First-principles data

NiMn(PO<sub>4</sub>)<sub>2</sub> [R3] was studied in r²SCAN+U, where its bulk over shear modulus equals 1.88, its longitudinal sound speed equals 7.85 km/s, its transverse sound speed equals 4.38 km/s, its mean sound speed equals 4.88 km/s, its Debye temperature equals 645 K and its minimum lattice thermal conductivity equals 1.8 W/(m K).

Within r²SCAN+rVV10, Y<sub>6</sub>Bi<sub>3</sub>SbTe<sub>2</sub> [C2/m] (remark: metallic, and in good metals electrons carry most of the heat) is found to have a bulk over shear modulus of 1.66, a longitudinal sound speed of 4.03 km/s, a transverse sound speed of 2.33 km/s, a mean sound speed of 2.59 km/s, a Debye temperature of 248 K and a minimum lattice thermal conductivity of 0.50 W/(m K).

Within r²SCAN, YRh<sub>3</sub>In<sub>2</sub> [P-3m1] (remark: metallic, and in good metals electrons carry most of the heat) is found to have a bulk over shear modulus of 2.46, a longitudinal sound speed of 4.82 km/s, a transverse sound speed of 2.47 km/s, a mean sound speed of 2.77 km/s, a Debye temperature of 318 K and a minimum lattice thermal conductivity of 0.81 W/(m K).

Within r²SCAN+rVV10, RhGe2Te2Se2 [C2/m] (remark: metallic, and in good metals electrons carry most of the heat) is found to have a bulk over shear modulus of 1.90, a longitudinal sound speed of 3.47 km/s, a transverse sound speed of 1.93 km/s, a mean sound speed of 2.15 km/s, a Debye temperature of 221 K and a minimum lattice thermal conductivity of 0.49 W/(m K).

Ag<sub>2</sub>CuAsS<sub>4</sub> [I-4] was studied in r²SCAN, where its bulk over shear modulus equals 4.08, its longitudinal sound speed equals 4.23 km/s, its transverse sound speed equals 1.82 km/s, its mean sound speed equals 2.06 km/s, its Debye temperature equals 222 K and its minimum lattice thermal conductivity equals 0.58 W/(m K).

Within r²SCAN+U, Ba3CoMn2O9 [C2/m] is found to have a bulk over shear modulus of 1.79, a longitudinal sound speed of 5.80 km/s, a transverse sound speed of 3.28 km/s, a mean sound speed of 3.65 km/s, a Debye temperature of 464 K and a minimum lattice thermal conductivity of 1.3 W/(m K).

Within r²SCAN+U, CoSnF<sub>6</sub> [R-3] is found to have a bulk over shear modulus of 0.94, a longitudinal sound speed of 3.65 km/s, a transverse sound speed of 2.42 km/s, a mean sound speed of 2.65 km/s, a Debye temperature of 332 K and a minimum lattice thermal conductivity of 0.84 W/(m K).

Sr6NiRu2O12 [C2/m] was studied in r²SCAN+U, where its bulk over shear modulus equals 1.83, its longitudinal sound speed equals 6.22 km/s, its transverse sound speed equals 3.50 km/s, its mean sound speed equals 3.89 km/s, its Debye temperature equals 484 K and its minimum lattice thermal conductivity equals 1.3 W/(m K).

Within r²SCAN, Ti<sub>2</sub>Co<sub>2</sub>Pd [P4/mbm] (remark: metallic, and in good metals electrons carry most of the heat) is found to have a bulk over shear modulus of 2.32, a longitudinal sound speed of 5.78 km/s, a transverse sound speed of 3.03 km/s, a mean sound speed of 3.39 km/s, a Debye temperature of 423 K and a minimum lattice thermal conductivity of 1.2 W/(m K).

Within r²SCAN, La<sub>4</sub>GaSi<sub>3</sub> [Pmm2] (remark: metallic, and in good metals electrons carry most of the heat) is found to have a bulk over shear modulus of 1.52, a longitudinal sound speed of 4.65 km/s, a transverse sound speed of 2.75 km/s, a mean sound speed of 3.05 km/s, a Debye temperature of 305 K and a minimum lattice thermal conductivity of 0.64 W/(m K).

YIrC<sub>2</sub> [Amm2] was studied in r²SCAN (remark: metallic, and in good metals electrons carry most of the heat), where its bulk over shear modulus equals 2.23, its longitudinal sound speed equals 5.44 km/s, its transverse sound speed equals 2.88 km/s, its mean sound speed equals 3.22 km/s, its Debye temperature equals 402 K and its minimum lattice thermal conductivity equals 1.1 W/(m K).

Within r²SCAN, LaPdF<sub>7</sub> [P2<sub>1</sub>/c] is found to have a bulk over shear modulus of 1.80, a longitudinal sound speed of 4.01 km/s, a transverse sound speed of 2.26 km/s, a mean sound speed of 2.52 km/s, a Debye temperature of 301 K and a minimum lattice thermal conductivity of 0.77 W/(m K).

Ti<sub>3</sub>V<sub>3</sub>C [Fd-3m] was studied in r²SCAN (remark: metallic, and in good metals electrons carry most of the heat), where its bulk over shear modulus equals 3.12, its longitudinal sound speed equals 6.51 km/s, its transverse sound speed equals 3.09 km/s, its mean sound speed equals 3.47 km/s, its Debye temperature equals 432 K and its minimum lattice thermal conductivity equals 1.2 W/(m K).

Ag<sub>2</sub>BiV<sub>3</sub>S<sub>6</sub> [P-62m] was studied in r²SCAN (remark: metallic, and in good metals electrons carry most of the heat), where its bulk over shear modulus equals 1.81, its longitudinal sound speed equals 4.44 km/s, its transverse sound speed equals 2.50 km/s, its mean sound speed equals 2.78 km/s, its Debye temperature equals 315 K and its minimum lattice thermal conductivity equals 0.76 W/(m K).

Ni<sub>6</sub>CuAl<sub>5</sub> [Immm] was studied in r²SCAN (remark: metallic, and in good metals electrons carry most of the heat), where its bulk over shear modulus equals 2.70, its longitudinal sound speed equals 6.37 km/s, its transverse sound speed equals 3.17 km/s, its mean sound speed equals 3.56 km/s, its Debye temperature equals 468 K and its minimum lattice thermal conductivity equals 1.4 W/(m K).

CaRh<sub>6</sub>SiSb<sub>3</sub> [P-6m2] was studied in r²SCAN (remark: metallic, and in good metals electrons carry most of the heat), where its bulk over shear modulus equals 2.36, its longitudinal sound speed equals 5.35 km/s, its transverse sound speed equals 2.78 km/s, its mean sound speed equals 3.11 km/s, its Debye temperature equals 360 K and its minimum lattice thermal conductivity equals 0.92 W/(m K).